* Mg2PdGa3 in P63/mmc: r2SCAN+D3(BJ) (remark: doubtful) density of states within about 0.4 eV of the Fermi level 0.258 states/eV per atom
* Zr4NiSi4 in C2/m, neutral Si vacancy (10-fold site), 27-atom cell: HISS (remark: doubtful: the average over energy may be far from the value at the Fermi level itself, and can even change the other way) density of states within about 0.4 eV of the Fermi level 0.378 states/eV per atom
* CaAg2In2 in Fmmm, no. 69, Na atom occupying a Ca lattice site, 1 out of 6: SOGGA11 density of states within about 0.4 eV of the Fermi level 0.435 states/eV per atom
* hexagonal close-packed Ru, substitutional Be impurity, 1 out of 36: DFT-PBEsol density of states within about 0.4 eV of the Fermi level 0.820 states/eV per atom
* SrScPt2In in I-4m2, Nb substituting for Sc, 1 in 5: hybrid DFT (HSE06) density of states within about 0.4 eV of the Fermi level 0.529 states/eV per atom
* CoNi2Sb in P4/mmm, neutral Co vacancy, 32-atom cell: DFT (r2SCAN) density of states within about 0.4 eV of the Fermi level 0.831 states/eV per atom
* Mg2WPd9 in P4/mmm, neutral W-on-Mg antisite, 48-atom cell: DFT (r2SCAN) density of states within about 0.4 eV of the Fermi level 0.472 states/eV per atom
* CuSnSb in P3m1: DFT-PBEsol density of states within about 0.4 eV of the Fermi level 0.455 states/eV per atom